Computed values

HISS predicts that N on O's site with added H near the interface of amorphous Al2O3 on amorphous In3GaZn2O8 (0.1 Å into the amorphous In3GaZn2O8 from interface 1) (remark: one site in one model; includes a wider rearrangement of the stack; its depth differs with its charge; the passivant doesn't stay bonded at the defect; not checked against measurements) has an Eb(H) at constant q = +5 (vs. free H atom, Eb > 0 means bound) of 3.84 eV.